First-principles data

With DFT-r2SCAN, we obtain for Cl at the Σ19 (116) symmetric tilt grain boundary about [1-10] in bcc Mo (1 solute atom per 0.61 nm²) (remark: not checked against measurements) a free-surface segregation energy from a substitutional site in bulk Mo (negative if bound) (solute left where the cleavage finds it) of -6.51 eV.